Calculated properties

With DFT-r2SCAN, we obtain for the (201) surface plane of Ti2Sc2N3 (space group C2/m) a surface energy of 2.04 J/m2.
With DFT-r2SCAN, we obtain for the (001) surface plane of Pd2Sr3P3 (space group Cmcm) a surface energy of 0.77 J/m2.
Calculations on the (31-1) surface plane of TiHf2O6 (space group C2/c) with DFT-r2SCAN yield a surface energy of 1.04 J/m2.
Calculations on the (31-1) surface plane of Mo2Ti2C3 (space group C2/m) with DFT-r2SCAN yield a surface energy of 1.99 J/m2.
With r2SCAN+rVV10, we obtain for the (1-12) surface plane of ordered SiSe0.25S0.75 (space group P-1) (remark: perhaps lowered by a distortion) a surface energy of 0.19 J/m2.
With DFT-PBEsol, we obtain for the (110) surface plane of VTa5 (space group Cmmm) a surface energy of 2.79 J/m2.
Calculations on the (0001) surface plane of D024 Pt3Ti with DFT-r2SCAN yield a surface energy of 1.87 J/m2.
With DFT-r2SCAN, we obtain for the (20-21) surface plane of Al9Ni2Sr (space group P6/mmm) (no spin) a surface energy of 1.00 J/m2.
Calculations on the (40-1) surface plane of Tl3NaTe2 (space group C2/m) with r2SCAN+rVV10 yield a surface energy of 0.26 J/m2.
Calculations on the (110) surface plane of CdRh3B (space group Pm-3m) with DFT-r2SCAN yield a surface energy of 1.93 J/m2.
With DFT-r2SCAN, we obtain for the (110) surface plane of Fe13Mn3 (space group Amm2) a surface energy of 2.10 J/m2.
Calculations on the (010) surface plane of GaBeCuSe3 (space group Cm) with DFT-r2SCAN yield a surface energy of 0.41 J/m2.